Crystal  Space group  Functional  Remark  Highest zone-center phonon frequency [cm⁻¹]
Mo3Co3Ru2  Pmm2  r²SCAN  doubtful; without LO-TO splitting  298
Nb2Fe3Co  P63/mmc  MACE-MPA-0 (machine-learned potential)  without LO-TO splitting  270